Simulation summary

crystal & symmetry & case & theory & remark & result \\
\hline
Co(0001) (clean surface) & - & C atom (bonded to 3 H and C; one of 3 alike) of intact adsorbed tBuCOOH, adsorbate coverage of 1.19 per nm² & r²SCAN on r²SCAN+rVV10 geometries & the hole is probably overscreened in this small cell; a charge-transfer final state, so the main line may lie higher & Q$_{Bader}$ of C (final state, incl. core-hole charge) -1.14 e; change in adsorbate Bader electron population from the ground state to the core-hole state (overestimates electron transfer) 0.65 \\
chlorinated rutile TiO2(110), with 2.6 terminal Cl and 2.6 bridging Cl per nm² & - & C atom (bonded to H and 2 O) of intact adsorbed HCOOH, adsorbate coverage of 0.87 per nm² & r²SCAN on r²SCAN+rVV10 geometries & - & ground-state QTAIM charge of C 1.68 e \\
Re & P6$_{3}$/mmc & C diffusing interstitially, highest-energy transition state of (001) in-plane migration, C neighboring 4 Re & r2SCAN & - & C Bader charge -1.14 e; carbon atomic volume V from Bader partitioning 8.0 Å^3 \\
α-cristobalite SiO2(101) with 4.9 single silanols per nm² & - & C atom (in C10H26MoN3O; bonded to N and 3 C; one of 2 alike) of the adsorbed product of the step O-Mo(NtBu)2(NMe2)* + H2O → O-Mo(NtBu)(NHtBu)(NMe2)(OH)* (earlier: Mo(NtBu)2(NMe2)2 binds at O-H and loses NMe2 as HNMe2), coverage 0.61 per nm² & r²SCAN on r²SCAN+rVV10 geometries & the product may have lower forms & ground-state QTAIM charge of C 0.41 e; Q$_{Bader}$ of C (final state, incl. core-hole charge) -0.69 e; change in adsorbate Bader electron population from the ground state to the core-hole state (overestimates electron transfer) 0.10; range of initial-state C 1s core-level shifts among like atoms (max − min) 0.27 eV \\
β-Si$_{3}$N$_{4}$(0001) (6.0 NH$_{2}$/nm², 6.0 NH/nm²) & - & C atom (in a molecule with no bond to the surface; bonded to 3 H and C; one of 12 alike) of intact adsorbed Hf(OtBu)4, adsorbate coverage of 0.67 per nm² & r²SCAN on r²SCAN+rVV10 geometries & - & ground-state QTAIM charge of C -0.01 e; Q$_{Bader}$ of C (final state, incl. core-hole charge) -1.10 e; change in adsorbate Bader electron population from the ground state to the core-hole state (overestimates electron transfer) 0.05; range of initial-state C 1s core-level shifts among like atoms (max − min) 0.59 eV \\
AlN(10-10), with one NH2 on each top Al and one H on each top N & - & C atom (in C3H10AlN2O; bonded to 3 H and C; one of 2 alike) of the adsorbed product of the step N-AlMe(OiPr)* + N2H4 → N-Al(OiPr)(NHNH2)* + CH4 (earlier: AlMe2(OiPr) monomer binds at N-H and loses Me as CH4), coverage 1.08 per nm² & r²SCAN on r²SCAN+rVV10 geometries & the product may have lower forms & ground-state QTAIM charge of C -0.01 e; Q$_{Bader}$ of C (final state, incl. core-hole charge) -1.11 e; change in adsorbate Bader electron population from the ground state to the core-hole state (overestimates electron transfer) 0.09; range of initial-state C 1s core-level shifts among like atoms (max − min) 0.07 eV \\
fluorinated ZnO(10$\bar{1}$0) surface of wurtzite, 11.9 F per nm² & - & C atom (in C3H9Si; bonded to 3 H and Si; one of 3 alike) of reacted SiMe3Cl (split into C3H9Si (on F) and Cl (on Zn)), adsorbate coverage of 0.75 per nm² & r²SCAN on r²SCAN+rVV10 geometries & the surface is metastable, as it has a lower form; other products may be lower & ground-state QTAIM charge of C -0.76 e; Q$_{Bader}$ of C (final state, incl. core-hole charge) -1.42 e; change in adsorbate Bader electron population from the ground state to the core-hole state (overestimates electron transfer) 0.10 \\
Ta$_{2}$N & P$\bar{3}$1m & $\mathrm{C_{i}}$ center, another low-lying site, C displaces N and occupies its site, adjacent to 6 Ta (host N off the lattice sites), 0.04 Å from the nearest ideal N site & r2SCAN & - & C Bader charge -2.02 e; carbon atomic volume V from Bader partitioning 10.6 Å^3 \\
4H-SiC & - & ($\mathrm{As_{Si}}$–$\mathrm{Ga_{Si}}$) defect complex, 4H polytype, charge 0, on the Si site with 4 C at 1.88 to 1.89 Å and the Si site with 4 C at 1.89 to 1.90 Å, atom: C with 2 Si at 1.86 Å, 1 As at 1.89 Å and 1 Ga at 2.01 Å, 1.9 Å from the defect & r2SCAN & - & C Bader charge q (ground state) -2.06 e; C Bader charge variation ΔQ with respect to the perfect lattice 0.71 e \\
hydroxylated α-Al$_{2}$O$_{3}$(0001) surface with 15.3 bridging OH groups per nm² & - & C atom (in a molecule with no bond to the surface; bonded to 3 H and C; one of 4 alike) of intact adsorbed SiH2(NEt2)2, adsorbate coverage of 0.73 per nm² & r²SCAN on r²SCAN+rVV10 geometries & - & ground-state QTAIM charge of C 0.02 e; Q$_{Bader}$ of C (final state, incl. core-hole charge) -1.10 e; change in adsorbate Bader electron population from the ground state to the core-hole state (overestimates electron transfer) 0.06; range of initial-state C 1s core-level shifts among like atoms (max − min) 0.16 eV \\
bare, unpassivated (111) Cu$_{2}$O & - & C atom (bonded to 2 C and N) of intact adsorbed aniline, adsorbate coverage of 0.81 per nm² & r²SCAN on r²SCAN+rVV10 geometries & another termination may be more stable; the surface is metastable, as it has a lower form; includes a rearrangement of the slab & ground-state QTAIM charge of C 0.15 e \\
H/Ru(0001) (1 ML, fcc hollow) & - & C atom (in C16H41HfN4, which has no bond to the surface; bonded to 3 H and C; one of 8 alike) of reacted Hf(NEt2)4 (turned into C16H41HfN4 (with H from the slab, with no bond to the surface)), adsorbate coverage of 0.63 per nm² & r²SCAN on r²SCAN+rVV10 geometries & other products may be lower; the hole is probably overscreened in this small cell & Q$_{Bader}$ of C (final state, incl. core-hole charge) -1.09 e; change in adsorbate Bader electron population from the ground state to the core-hole state (overestimates electron transfer) 0.24 \\
Ge(100)-(2×1), with one OH and one H on each dimer, and every OH on the same side of the row & - & C atom (in C2H5Zn; bonded to 3 H and C) of reacted ZnEt2 (split into C2H6OZn (with OH from the slab, on O) and C2H5 (on Ge)), coverage 0.78 per nm² & r²SCAN on r²SCAN+rVV10 geometries & other products may be lower & ground-state QTAIM charge of C 0.01 e; Q$_{Bader}$ of C (final state, incl. core-hole charge) -1.10 e; change in adsorbate Bader electron population from the ground state to the core-hole state (overestimates electron transfer) 0.14 \\
bare Cu(111) & - & C atom (in CH3; bonded to 3 H, and to 3 Cu of the surface) of the adsorbed product of the step NMe2* → NMe* + CH3* (earlier: NMe2 is adsorbed alone), coverage 1.14 per nm² & r²SCAN on r²SCAN+rVV10 geometries & the product may have lower forms & ground-state QTAIM charge of C -0.41 e; Q$_{Bader}$ of C (final state, incl. core-hole charge) -1.20 e; change in adsorbate Bader electron population from the ground state to the core-hole state (overestimates electron transfer) 0.64 \\
clean ($\bar{1}$11)-oriented monoclinic HfO$_{2}$ surface & - & C atom (in C8H24N4Ta; bonded to 3 H and N; one of 8 alike) of the adsorbed product of the step Ta(NMe2)5 → Ta(NMe2)4* + NMe2*, adsorbate coverage of 0.76 per nm² & r²SCAN on r²SCAN+rVV10 geometries & the product may have lower forms & ground-state QTAIM charge of C 0.33 e; Q$_{Bader}$ of C (final state, incl. core-hole charge) -0.78 e; change in adsorbate Bader electron population from the ground state to the core-hole state (overestimates electron transfer) 0.15; range of initial-state C 1s core-level shifts among like atoms (max − min) 0.70 eV \\
bare a-InGaZnO$_{4}$ & - & C atom (in C2H6N; bonded to 3 H and N; C-N 1.45 Å; one of 2 alike) of the adsorbed product of the step Hf(NMe2)3* → Hf(NMe2)2* + NMe2* (earlier: Hf(NMe2)4 dissociates at its bond to NMe2), adsorbate coverage of 0.86 per nm² & r²SCAN on r²SCAN+rVV10 geometries & one small patch, and a learned potential made the glass; the product may have lower forms & ground-state QTAIM charge of C 0.31 e; Q$_{Bader}$ of C (final state, incl. core-hole charge) -0.77 e; change in adsorbate Bader electron population from the ground state to the core-hole state (overestimates electron transfer) 0.18; range of initial-state C 1s core-level shifts among like atoms (max − min) 0.14 eV \\